Calculations on the SiH$_{2}$I$_{2}$* → SiHI$_{2}$* + H* step on Si-terminated CoSi$_{2}$(111) at an acetylacetonate (acac) precoverage of 3.4 nm⁻² (1.49 nm² cell, acac: acetylacetonate) with harmonic transition-state theory on rev-vdW-DF2 (remark: this method missed its lab check on clean surfaces' barriers; the layer has a lower arrangement that the search missed; the surface itself rearranges; counts from the reactant's rearranged layer; the top may be too high, as its layer is in a higher form than the reactant's) yield a log10 of the probability of reaction per impinging gas molecule at 300 °C, provided the layer does not block it of -12.3.